Calculated properties

Compound & Symmetry & Case & Theory & Remark & Increase in inverse thermal conductivity at room temperature [m K/kW] \\
\hline
β-silicon nitride & P6₃/m & Pt replacing Si, orientationally averaged, 1×10²⁰ cm⁻³ defects in the -4 charge state, Pt displaced from the lattice site on relaxation, without phonon–carrier scattering & HSE06 (partly with r2SCAN force constants) + T-matrix and Boltzmann transport & the same calculation in r2SCAN missed its lab check on dopants that give free carriers; the defect's scattering is probably a little low; this method makes the pure crystal's conductivity far too high & 18 \\